1. ordered MoSe<sub>1.25</sub>S<sub>0.25</sub>Te<sub>0.5</sub>, isolated sheet: r2SCAN meta-GGA (remark: doubtful) ionization energy 5.34 eV
2. MgZnO2 (R-3m), (11-20) surface, 4.5 Å film: HSE06@PBE ionization energy 5.67 eV
3. InGaNAs (P3m1), (11-20) surface, 5.7 Å film: PBE+D3(BJ) ionization energy 5.15 eV
4. HfSnS4 (Imma), (110) surface, 7.7 Å film: HSE06@PBE ionization energy 6.75 eV